Simulation summary

Q: What does PBEsol+DMFT give for a neutral interstitial H atom (Hᵢ) in NiSrTeO₆ (No. 149) (27-atom supercell)?
A: The largest lasting moment of a d shell in the paramagnet is 0.954 μB and the largest instantaneous moment of a d shell is 1.317 μB.

Task: estimate the PBEsol+DMFT result for Co at the Ir position (Co_Ir) in BiIrTi₆ (No. 200) (on 1 of 4 sublattice sites).
Answer: largest lasting moment of a d shell in the paramagnet 0.193 μB and largest instantaneous moment of a d shell 1.670 μB

Task: estimate the PBEsol+DMFT result for the (001) surface of Ti₂TaO₆ (No. 136) (8.9 Å slab).
Answer: largest lasting moment of a d shell in the paramagnet 0.902 μB and largest instantaneous moment of a d shell 1.386 μB

Q: What does PBEsol+DMFT give for the (110) surface of HfMoO4 (I41/amd) (3.5 Å film)?
A: The largest lasting moment of a d shell in the paramagnet is 1.772 μB and the largest instantaneous moment of a d shell is 2.135 μB.